Calculated properties

Q: What does DFT-PBE give for monoclinic HfO2 (+1.5% [100] uniaxial strain)?
A: The E_strained − E_unstrained is 1.905 meV/atom and the axial stress under uniaxial loading (tensile positive) is 3.608 GPa.

Task: estimate the PET-OMat-S (machine-learned potential) result for In4Al2P3As3 [Pmm2, No. 25] ((001) plane strained biaxially by -2%).
Answer: E_strained − E_unstrained 5.861 meV/atom and mean in-plane stress (negative in compression) -1.847 GPa

Q: What does PET-MAD-S 1.6+D3(BJ) (machine-learned potential) give for Sb2SSeI2 [P21/m, No. 11] (uniaxial [001] strain of -2.4%, laterally clamped)?
A: The E_strained − E_unstrained is 1.654 meV/atom and the axial stress under uniaxial loading (tensile positive) is -0.745 GPa.

Q: What does SevenNet-l3i5 (machine-learned potential) give for Sr2MnCoO6 [Fm-3m, No. 225] (-1.6% [110] uniaxial strain)?
A: The E_strained − E_unstrained is -8.218 meV/atom and the axial stress under uniaxial loading (tensile positive) is 1.012 GPa.

Task: estimate the PET-OMAD-S (machine-learned potential) result for In3AlN4 [Pm, No. 6] ((001) plane strained biaxially by -1.5%).
Answer: E_strained − E_unstrained 5.044 meV/atom and mean in-plane stress (negative in compression) -3.841 GPa

Task: estimate the PET-OMAD-S+D3(BJ) (machine-learned potential) result for Cd5S3Se2 [R3m, No. 160] ((0001) plane strained biaxially by -1%).
Answer: E_strained − E_unstrained 1.474 meV/atom and mean in-plane stress (negative in compression) -0.925 GPa

Task: estimate the EAM (force field) result for FeCo2Ni3 [P2/m, No. 10] ((001) plane strained biaxially by +1.5%).
Answer: E_strained − E_unstrained 5.266 meV/atom and mean in-plane stress (negative in compression) 4.811 GPa

Q: What does PBE+D3(BJ) give for MgSn5O6 [P4mm, No. 99] ((001) plane strained biaxially by +2.4%) (remark: doubtful)?
A: The E_strained − E_unstrained is 9.522 meV/atom.

Q: What does MACE-MPA-0+D3(BJ) (machine-learned potential) give for In2GaAlO6 [R3, No. 146] (+1% [0001] uniaxial strain)?
A: The E_strained − E_unstrained is 0.723 meV/atom and the axial stress under uniaxial loading (tensile positive) is 2.101 GPa.

Task: estimate the MACE-MPA-0 (machine-learned potential) result for C2SiN4 [Cc, No. 9] (+1.5% shear, axes [010] and [001]).
Answer: E_strained − E_unstrained 0.506 meV/atom and shear stress 1.401 GPa

Task: estimate the DFT-PBE result for CoNi3Si4 [Pm] (+2% uniaxial strain along [010]) (remark: doubtful).
Answer: E_strained − E_unstrained 0.399 meV/atom

Q: What does MACE-MPA-0 (machine-learned potential) give for W4MoC5 [Cm, No. 8] (-2% [010] uniaxial strain)?
A: The E_strained − E_unstrained is 8.376 meV/atom and the axial stress under uniaxial loading (tensile positive) is -13.24 GPa.

Q: What does DFT-PBE give for cubic Ba2BiTaO6 [Fm-3m, No. 225] (uniaxial [001] strain of +2%, laterally clamped)?
A: The E_strained − E_unstrained is 4.311 meV/atom and the axial stress under uniaxial loading (tensile positive) is 4.440 GPa.

Q: What does Buckingham (force field) give for rutile TiO2 (-2.4% [001] uniaxial strain)?
A: The E_strained − E_unstrained is 6.848 meV/atom and the axial stress under uniaxial loading (tensile positive) is -9.055 GPa.

Q: What does MACE-MPA-0 (machine-learned potential) give for PtNiSi2 [Pmn21, No. 31] ((010) biaxial strain, ε∥ = +4.5%, ε⊥ = 0)?
A: The E_strained − E_unstrained is 51.62 meV/atom and the mean in-plane stress (negative in compression) is 11.67 GPa.

Task: estimate the DFT-PBEsol result for 4H-ZnS [P63mc, No. 186] (+4.5% shear, axes [11-20] and [1-100]).
Answer: E_strained − E_unstrained 4.090 meV/atom and shear stress 1.513 GPa

Task: estimate the rigid-ion Morse (force field) result for ZrSnSi2O8 [Immm, No. 71] ((001) biaxial strain, ε∥ = -4.5%, ε⊥ = 0).
Answer: E_strained − E_unstrained 114.8 meV/atom and mean in-plane stress (negative in compression) -44.54 GPa

Task: estimate the DFT-PBEsol result for BaCaTi2O6 [P4/mmm, No. 123] ((001) plane strained biaxially by +1.5%).
Answer: E_strained − E_unstrained 5.790 meV/atom and mean in-plane stress (negative in compression) 5.303 GPa

Q: What does MACE-MPA-0+D3(BJ) (machine-learned potential) give for In2PO5 [P-1, No. 2] ((001) plane strained biaxially by -1%)?
A: The E_strained − E_unstrained is 1.663 meV/atom and the mean in-plane stress (negative in compression) is -2.108 GPa.

Q: What does MACE-MPA-0 (machine-learned potential) give for Co8Si3Ge [Pm] (-1% uniaxial strain along [010])?
A: The E_strained − E_unstrained is 0.830 meV/atom and the axial stress under uniaxial loading (tensile positive) is -2.438 GPa.

Task: estimate the DFT-PBE result for Zn2GaAl3O8 [Cm] (+1.5% biaxial strain in the (001) plane).
Answer: E_strained − E_unstrained 3.235 meV/atom and mean in-plane stress (negative in compression) 3.498 GPa

Q: What does PET-OMAD-S (machine-learned potential) give for ZrNbNi2 [Pm, No. 6] (uniaxial [010] strain of -3.6%, laterally clamped)?
A: The E_strained − E_unstrained is 14.30 meV/atom and the axial stress under uniaxial loading (tensile positive) is -8.926 GPa.

Q: What does SevenNet-l3i5 (machine-learned potential) give for AgAuCd2Bi2 [R3m, No. 160] ((0001) plane strained biaxially by +1%)?
A: The E_strained − E_unstrained is 0.507 meV/atom and the mean in-plane stress (negative in compression) is 0.308 GPa.

Task: estimate the rigid-ion Morse (force field) result for LiNbO3-type ZnTiO3 [R3c] (+0.5% uniaxial strain along [1-100]).
Answer: E_strained − E_unstrained 0.223 meV/atom and axial stress under uniaxial loading (tensile positive) 1.423 GPa

Task: estimate the DFT-PBE result for BaTi2O5 [C2/m, No. 12] ((001) plane strained biaxially by -3%).
Answer: E_strained − E_unstrained 16.77 meV/atom and mean in-plane stress (negative in compression) -6.653 GPa

Q: What does DFT-PBEsol give for NaCdSb [Pnma] (+2.4% biaxial strain in the (100) plane, other dimensions held)?
A: The E_strained − E_unstrained is 8.448 meV/atom and the mean in-plane stress (negative in compression) is 2.040 GPa.

Q: What does PET-MAD-S 1.6 (machine-learned potential) give for FeNiB2 [Pmn21, No. 31] (+6.75% shear, axes [001] and [010])?
A: The E_strained − E_unstrained is 12.43 meV/atom and the shear stress is 7.808 GPa.

Q: What does rigid-ion Morse (force field) give for TiSi2O6 [C222, No. 21] ((001) plane strained biaxially by +1.5%)?
A: The E_strained − E_unstrained is 2.532 meV/atom and the mean in-plane stress (negative in compression) is 1.736 GPa.

Q: What does PET-MAD-S 1.6+D3(BJ) (machine-learned potential) give for a freestanding sheet of MoWS4 (both in-plane lattice constants changed by +6%)?
A: The E_strained − E_unstrained is 108.8 meV/atom and the avg. in-plane σ2D (tension > 0) is 8.768 N/m.

Q: What does PET-OMat-S (machine-learned potential) give for MnCoPd3Ni3 [P-4m2, No. 115] ((001) biaxial strain, ε∥ = +1%, ε⊥ = 0)?
A: The E_strained − E_unstrained is 2.708 meV/atom and the mean in-plane stress (negative in compression) is 3.272 GPa.

Task: estimate the PET-OMat-S (machine-learned potential) result for InGa3Sb4 [P3m1, No. 156] ((0001) plane strained biaxially by +1.5%).
Answer: E_strained − E_unstrained 3.990 meV/atom and mean in-plane stress (negative in compression) 1.317 GPa

Q: What does SevenNet-0 (machine-learned potential) give for GaPO4 [C2221] (+0.8% uniaxial strain along [010])?
A: The E_strained − E_unstrained is 0.104 meV/atom and the axial stress under uniaxial loading (tensile positive) is 0.273 GPa.